Calculated properties

formula & symmetry & case & functional & remark & result \\
\hline
Cs₂RuCl₅Br & I4mm, no. 107 & ε_[100] = -0.75%, uniaxial & HSE06 & - & net magnetization 0.2 μ_B/atom \\
zirconium vanadium antimonide (ZrVSb) & I4/mmm & - & LDA & - & volume 19 Å^3/atom \\
TlIrCrO6 & P312 & - & BLYP & doubtful & average DOS within approximately ±0.2 eV of the Fermi level 0.659 states/eV per atom; spin polarisation near the Fermi level 19.17 %; largest on-site spin moment 1.869 μ_B \\
Zn$_2$HfSiO$_6$ & R3 & - & r2SCAN & - & formation energy -2.6 eV atom⁻¹ \\
YAl5As5Se & P1 & - & r2SCAN & - & calculated E$_{gap}$ 0.0 eV \\
CS$_{14}$ & R-3m & at p = 3 GPa & PET-OMat-S+D3(BJ) (machine-learned potential) & without LO-TO splitting & top zone-centre optical mode 1517 cm-1 \\
V-W compound V$_5$W$_3$ & P4/mmm & - & PET-OMAD-S (machine-learned potential) & - & volume 14 Å^3/atom \\
Nb-Pd compound NbPd$_2$ & Immm & at p = 3 GPa & r2SCAN & - & volume 15 Å^3/atom \\